Calculated properties

Crystal  Case  Functional  Remark  Result
Ti at the Σ9 (114)[1-10] symmetric tilt grain boundary in fcc Cu  substituting for Cu, 0.92 solute atoms per nm²  PBEsol + Landauer transport  the same calculation in r2SCAN missed its lab check on pure metals' clean boundaries; a lower structure may exist; may not be converged  specific resistance added to the clean boundary's 0.15 fΩ m²; specific resistance 0.268 fΩ m²; mean electron reflection probability 23.3 %; Landauer conductance per area 0.8701 ×10¹⁵ S/m²
O at the asymmetric 70° grain boundary (10 -6 -4 1)/(8 -6 -2 -9) in hcp Ru  lowest arrangement found, 1.99 solute atoms per nm²  LAK + Landauer transport  the same calculation in r2SCAN missed its lab check on pure metals' clean boundaries; the solute changed the boundary's structure  specific resistance added to the clean boundary's 0.037 fΩ m²; specific resistance 0.802 fΩ m²; mean electron reflection probability (incident from the (10 -6 -4 1) grain) 53.1 %; mean electron reflection probability (incident from the (8 -6 -2 -9) grain) 58.7 %; Landauer conductance per area 0.6970 ×10¹⁵ S/m²
C interstitial at the asymmetric Σ33 (2̄ 1̄3 5)/(3̄ 3̄ 2) grain boundary in bcc Mo (misorientation angle 33.6°)  site no. 32 of 76 in order of increasing energy from a machine-learning potential, 0.72 solutes per nm²  LAK + Landauer transport  the same calculation in r2SCAN missed its lab check on pure metals' clean boundaries  specific resistance added to the clean boundary's 0.036 fΩ m²; specific resistance 0.923 fΩ m²; mean electron reflection probability (incident from the (-2 -13 5) grain) 52.2 %; mean electron reflection probability (incident from the (-3 -3 2) grain) 51.7 %; Landauer conductance per area 0.5632 ×10¹⁵ S/m²